Within r2SCAN meta-GGA, hexagonal Ba1 Pd1 Zn1 in P63/mmc is found to have an E_form of -0.55 eV/atom.
the system SiH3I was studied in Quantum ESPRESSO (B86bPBE-XDM), where its lattice energy equals 47.8 kJ/mol and its V_mol equals 53.3 cm³/mol.